Calculated properties

r2SCAN+rVV10 run on KNa2TlBrCl3 (space group Pm), +3% biaxial strain in the (001) plane finished: theoretical VBM–CBM gap = 4.07 eV
HISS+SOC run on Nb4S5Se3 (space group #8), with the lattice vectors of Mo4S5Se3 finished: theoretical VBM–CBM gap = 0.00 eV